DFT (LDA) predicts that Sn5Ag (Cmmm) has a formation energy of 0.16 eV/atom.

DFT (PBEsol) predicts that PtPdNi2Si2 (P3m1) has a bulk modulus of 154 GPa.

HSEsol gives TiPdAu (I4mm) a lowest optical phonon at the zone centre (negative if imaginary) of 142.1 cm⁻¹.

PET-MAD-S 1.6 (machine-learned potential) gives Zn2CaP2 (P-3m1) (+4.5% uniaxial strain along [11-20], other dimensions held) an energy relative to the unstrained cell of 16.02 meV/atom and a uniaxial stress, positive in tension of 5.728 GPa.

HSE06+D3(BJ) predicts that ZrTe2Cl2 (C2/m) has a calculated band gap of 0.00 eV.

AK13 gives Li2KPS4 (I-42m) a hole mass (harmonic mean over directions) of 1.771 m_e.

hybrid DFT (HSE06) predicts that ordered Sn0.25Si0.25Ge0.5 (P3m1) (+3% biaxial strain in the (0001) plane) has a calculated band gap of 0.00 eV.

HSE06+SOC predicts that ordered LaP0.5Sb0.5 (P4/mmm) has a calculated band gap of 0.00 eV.

DFT (LDA) gives Ga3BAsBi3 (Cm) (remark: doubtful: it includes the strain energy of another functional's geometry) an energy of mixing from Ga4AsBi3 and B4AsBi3 in the I-42m structure of 44.10 meV/atom.

hybrid DFT (HSE06) gives CaHAs (Pnma) a calculated band gap of 1.25 eV.

hybrid DFT (HSE06) predicts that MoPt3Al2 (P4/mmm) (on the lattice of MoRu3Al2) (remark: without LO-TO splitting) has a highest zone-center phonon frequency of 385 cm-1.

DFT (LDA) gives ZnPd2MgCa (I-4m2) a density of states within about 0.2 eV of the Fermi level of 0.360 states/eV per atom.